formula; space group; system; experiment; theory; remark; result
HfCoNiIn; F-43m; (110) surface, 6.6 Å film; -; HSEsol; doubtful; E_vac − EF 4.31 eV
Ca2RuZn6; P-3m1; (0001) slab, thickness t = 17.4 Å; -; PBEsol; -; E_vac − EF 3.91 eV
FePTe; P21/c; -; -; HISS; -; computed band gap 1.87 eV
MgZn3SeTe3; Cm; neutral interstitial Mg (Mg_i), calculated in a cell of 32 atoms; -; PBEsol; -; "computed width of the largest electronic gap close to EF 0.506 eV; computed E_gap (HOMO-LUMO) 0.506 eV"
TaNbS4; I41md; -; -; HISS; doubtful: the cell and its end members may not have kept one structure; energy relative to the composition-weighted average of NbS2 and TaS2 in their P42/mnm forms -34.50 meV/atom
MnAg3S4; I-42m; (1 0 0) slab, thickness t = 11.2 Å; -; LDA; -; E_vac − EF 5.51 eV
TiMo2TaSi4; Pmm2; W incorporated on the Mo sublattice (W_Mo) (next to 2 Mo, 6 Si and 4 Ta), sublattice concentration 1/8; -; r2SCAN; -; "lattice parameter a 3.112 Å; b-axis length 7.947 Å; cell parameter along the c axis 4.804 Å; doped-site bond distance d_avg, averaged over the 12 nearest neighbours 2.779 Å; lattice volume change on a per-atom basis 0.033 %"
β-V2O5; -; -; -; r²SCAN+rVV10; -; electron effective mass m* 1.08 mₑ
CsLaSTe; R3m; (11-20) surface, 6.7 Å film; -; PBEsol; -; EA 2.41 eV
Hg8Zn4Se6Te3S3; Cm; -; -; Stillinger-Weber (force field); -; cell volume per atom 26.7 Å³/atom
Ag3SiTe4; I-42m; Al incorporated on the Si sublattice (Al_Si), sublattice concentration 1/5; -; r2SCAN; -; energy of substitution -0.80 eV
K2PdSe2; C2/m; -; -; r2SCAN; -; "lattice parameter a 8.328 Å; b-axis length 9.680 Å; cell parameter along the c axis 3.771 Å"
Hf2ZrTiN4; P4/mmm; B incorporated on the N sublattice (B_N) (next to 4 Hf and 2 Zr), sublattice concentration 1/16; -; r2SCAN; -; "lattice parameter a 4.505 Å; cell parameter along the c axis 4.506 Å; doped-site bond distance d_avg, averaged over the 6 nearest neighbours 2.246 Å; lattice volume change on a per-atom basis 1.371 %"
YIrSi; Pnma; -; -; HSE06; -; average DOS within approximately ±0.4 eV of the Fermi level 0.221 states/eV per atom
LaCoSb2; P4/nmm; (100) surface, 8.7 Å film; -; HSE06; -; "average DOS within approximately ±0.2 eV of the Fermi level 0.210 states/eV per atom; spin polarization near the Fermi level -0.35 %; largest local magnetic moment (spin contribution) 1.842 μB"
Ti5GaSi2; I4/mcm; neutral Ti vacancy (V_Ti) (11-fold site), 32-atom cell, chemical potentials of the pure elements; -; SevenNet-0 (machine-learned potential); -; defect formation enthalpy ΔHf 2.52 eV
kotulskite (PdTe); P63/mmc; (11-20) surface, 8.3 Å film; -; r²SCAN+rVV10; doubtful: it includes the strain energy of another functional's geometry; γ_surf 0.70 J m-2
Zr5Ag; P4/mmm; neutral Zr antisite on the Ag site (Zr_Ag), calculated in a cell of 24 atoms; -; HSE06; -; average DOS within approximately ±0.4 eV of the Fermi level 0.987 states/eV per atom
Al4Zr2C5; R-3m; N incorporated on the C sublattice (N_C) (next to 5 Al), sublattice concentration 1/15; -; LDA; -; average DOS within approximately ±0.4 eV of the Fermi level 0.115 states/eV per atom
Ca2BiO4; Fd-3m; neutral Ca vacancy (V_Ca), calculated in a cell of 56 atoms; -; PBEsol; -; average DOS within approximately ±0.4 eV of the Fermi level 0.320 states/eV per atom
La2Rh3ZnGe4; P-4m2; neutral Ge vacancy (V_Ge) (site 3 of 3), calculated in a cell of 30 atoms; -; optB88-vdW; -; average DOS within approximately ±0.4 eV of the Fermi level 0.612 states/eV per atom
Pt2SnBi; Pmmn; (0 0 1) slab, thickness t = 14.8 Å; -; WC; doubtful; average DOS within approximately ±0.2 eV of the Fermi level 0.462 states/eV per atom
cubic Mg2Ge; -; -; smallest direct gap = 1.64 eV; LDA; doubtful: the gap is so narrow that the bands may be crossed or inverted; computed smallest valence-to-conduction band gap at the same k-point 1.167 eV
Sr4CaTe5; I4/mmm; -; -; r2SCAN; -; "computed width of the largest electronic gap close to EF 2.119 eV; computed E_gap (HOMO-LUMO) 2.119 eV"